Simulation summary

| crystal | space group | functional | E$_{surf}$ [J/m2] |
|---|---|---|---|
| Ta$_{2}$WC$_{3}$ (20$\bar{2}$3) | P$\bar{6}$m2 | DFT (r2SCAN) | 2.92 |